First-principles data

| formula | symmetry | system | theory | result |
|---|---|---|---|---|
| FeMoCl₆ | No. 148 | - | r2SCAN+U+rVV10 | D_calc 3.50 g/cc |
| Ca₂NbWO₆ | No. 14 | - | r2SCAN | largest local moment 0.99 μ_B; magnetization 0.00 T; energy change from FM to the most stable non-FM ordering -139.7 meV per magnetic atom |
| nickel trihydroxide | No. 146 | double counting: following, kelvin: 600 | PBEsol+DMFT at 600 K, paramagnetic | computed paramagnetic-phase band gap from dynamical mean-field theory 1.6 eV; largest PM-state long-lived site magnetic moment along one axis calculated with DMFT 1.8 μ_B; largest equal-time local moment along one axis in DMFT 1.84 μ_B |
| NaLi4NBr2 | R-3m | - | r2SCAN | average volume per atom 17 Å^3/atom |